Computed values

| Crystal | Space group | Method | Remark | Formation energy referenced to the P3m1 phases of ZrNbN2 and HfNbN2 [meV atom⁻¹] |
|---|---|---|---|---|
| orthorhombic ordered Hf0.5Zr0.5NbN2 | Pmm2 | PBE | doubtful: it includes the strain energy of another functional's geometry | 0.537 |